Calculated properties

- MgZr5 in R3m: DFT (r2SCAN) theoretical bandgap 0.0 eV